We ran HISS on amorphous indium aluminum zinc oxide (In:Al:Zn = 3:1:2 in atomic ratio) with interstitial hydrogen (E$_F$ at the CBM, referenced to ½H$_2$) (remark: a learned potential made the glass; not checked against measurements) and found that its spread (σ) between samples of the formation energy at the lowest-energy site, charge state +1 is 0.14 eV and its s.d. across samples of the lowest-energy-site defect formation energy (charge state -1, hydride-only data for charge state -1) is 0.15 eV.